PbGd₂F₈ [C2/m]
functional: r2SCAN
largest spin magnetic moment in an atom-centered sphere: 6.87 μB

Cs3K(NO3)2 [P-3m1]
functional: r2SCAN
largest spin magnetic moment in an atom-centered sphere: 0.27 μB

Cs₄Mn₃Cl₁₀ [I4/mmm]
functional: r2SCAN+U+rVV10
largest spin magnetic moment in an atom-centered sphere: 4.48 μB

La₂CuZrO₆ [P2₁/m]
functional: r2SCAN+U
largest spin magnetic moment in an atom-centered sphere: 0.63 μB
avg. spin splitting (VBM − 1 eV to VBM): 0.013 eV
average spin splitting in the lowest 1 eV of unoccupied states: 0.004 eV
energy of the most stable non-altermagnetic spin configuration with respect to the most stable altermagnetic one: -0.1 meV per magnetic atom

SrCoHf₂N₄ [Cmcm]
functional: r2SCAN
largest spin magnetic moment in an atom-centered sphere: 1.85 μB

KVCl₂F [P4/mmm]
functional: r2SCAN+U
largest spin magnetic moment in an atom-centered sphere: 2.21 μB

AuV₂O₆ [P1̄]
functional: r2SCAN+U
largest spin magnetic moment in an atom-centered sphere: 0.37 μB

BiMn2PaO8 [I-4m2]
functional: r2SCAN+U
largest spin magnetic moment in an atom-centered sphere: 2.48 μB